DFT results

Rb2Cs2Cl3Br [Pmm2], neutral V_{Cl} defect (next to 2 Br, 4 Cl, 4 Cs and 4 Rb), under +0.8% of biaxial strain in the (100) plane ({110} on the underlying tetragonal axes), 32-atom cell by DFT-PBE → net spin moment of the cell 1 μB, largest spin moment on one atom 0.019 μB
SnSiO4 [P-421m] by rigid-ion Morse (force field) → volume 10.1 Å³ per atom
Ti2CaSrO6 [I-42m], Bi_{Ca} defect, 1 in 4 by DFT-r2SCAN → lattice constant a 5.446 Å, lattice constant c 7.855 Å, mean distance from the doped site to its 8 nearest neighbours 2.557 Å, change in volume per atom 0.876 %
Hf3S4Se2, 2D sheet by DFT-PBEsol → electron affinity 5.13 eV
(0001)-oriented ilmenite-type magnesium metasilicate surface, 13.7 Å film by DFT-PBE → electron affinity 1.06 eV
CoAg [P-6m2], (11-20) surface, 5.3 Å film by DFT-PBEsol → surface energy 1.35 J/m²
HfZrO4 (HZO) [P21/c] by DFT-PBE → lattice constant a 5.859 Å, lattice constant b 4.880 Å, lattice constant c 5.858 Å, density 7.172 g/cm³, mean distance to the nearest neighbour 2.098 Å, β of the conventional cell 112.7 °
VInC2 [R3m], P_{C} defect (next to 1 In and 3 V), 7.14% P by revPBE (remark: doubtful: the moment doesn't fit the electron count, so bands are partly filled on this k-mesh) → theoretical widest gap near the Fermi level 0.630 eV, theoretical gap between filled and empty levels 0.000 eV